First-principles data

V_S carrying 2 extra F atoms near the amorphous HfO<sub>2</sub>/single-layer WS<sub>2</sub> interface, d = 1.5 Å from interface 1 into ML WS<sub>2</sub>
functional: HSE06+D3(BJ)
remark: one site in one model
total spin magnetic moment (q = -3): 1 Bohr magnetons
maximum Hirshfeld spin moment on a single atom (W), charge state -3: 0.23 Bohr magnetons

O vacancy near the amorphous La<sub>2</sub>O<sub>3</sub>/amorphous HfO<sub>2</sub> interface, 1.2 Å deep in the a-La<sub>2</sub>O<sub>3</sub> layer measured from interface 1, bonded to 1 Hf and 3 La
functional: HSE06
remark: one site in one model
total spin magnetic moment (q = 0): 0.00 Bohr magnetons
shortest La-La distance across the vacancy in charge state 0: 3.43 angstrom

missing O atom with N added, near the boundary of amorphous Al<sub>2</sub>O<sub>3</sub> on amorphous InGaZn<sub>4</sub>O<sub>7</sub>, 6.4 Å from interface 1 on the amorphous InGaZn<sub>4</sub>O<sub>7</sub> side
functional: HSE06
remark: one site in one model; the passivant doesn't stay bonded at the defect
total spin magnetic moment (q = +5): 0.00 Bohr magnetons
shortest interatomic distance from the N atom to a bonded neighbour, O, charge state +5: 1.231 angstrom
IAO charge of the N atom, charge state +5: 0.25 e

O vacancy with added 2 F near the interface of amorphous HfO<sub>2</sub> on amorphous SiO<sub>2</sub> (model 2), 0.3 Å from interface 1 on the amorphous HfO<sub>2</sub> side
functional: HSE06
remark: one site in one model
total spin magnetic moment (q = 0): 0.00 Bohr magnetons

Si_3≡Si• plus NH<sub>2</sub> near the Si(001) interface with HfO<sub>2</sub>, interface 2 (lower Si(001) face in contact with HfO<sub>2</sub>), 0.7 Å into the Si
functional: HSE06
remark: one site in one model; the passivant also bonds to other atoms; its depth differs with its charge
total spin magnetic moment (q = 0): 0.00 Bohr magnetons

aluminum substituting for hafnium near the interface of amorphous HfO<sub>2</sub> on amorphous Al<sub>2</sub>O<sub>3</sub>, site in the amorphous HfO<sub>2</sub> film, 5.5 Å off interface 2, CN = 6 (O)
functional: HSE06
remark: one site in one model
total spin magnetic moment (q = -1): 0.00 Bohr magnetons
shortest interatomic distance from the Al atom to a bonded neighbour, O, charge state -1: 1.833 angstrom
IAO charge of the Al atom, charge state -1: 1.17 e

one H2O molecule on free-standing graphene with a trivacancy, dissociatively chemisorbed
functional: r2SCAN+rVV10
remark: bonds of the sheet break open; one such state, which may not be the lowest; the spin state depends on the k-mesh
M<sub>tot</sub> (spin): 0.99 Bohr magnetons

near-interface Si dangling bond (three N neighbours) with an extra F, Si<sub>3</sub>N<sub>4</sub> on polar-face GaN, interface 2, GaN (000-1) (N face)/amorphous Si<sub>3</sub>N<sub>4</sub>, d = 1.0 Å into the Si<sub>3</sub>N<sub>4</sub>
functional: HSE06
remark: one site in one model
total spin magnetic moment (q = +1): 1 Bohr magnetons
shortest interatomic distance from the F atom to a bonded neighbour, Si, charge state +1: 1.601 angstrom
IAO charge of the F atom, charge state +1: -0.53 e
maximum Hirshfeld spin moment on a single atom (N), charge state +1: 0.61 Bohr magnetons